First-principles data

* bare amorphous InGaZnO4, Si atom (in SiH3; bonded to 3 H, and to O of the surface; one of 2 alike) of reacted Si2H6 (split into H3OSi (with O from the slab, with no bond to the surface) and SiH3 (on O)), coverage 0.86 per nm²: HSE06 ΔSCF on r2SCAN+rVV10 geometries (remark: not checked against measurements; one small patch, and a learned potential made the glass; other products may be lower) core-level Si 2p3/2 binding-energy shift (relative to Si bonded to 3 H and Si in gaseous Si2H6) 0.50 eV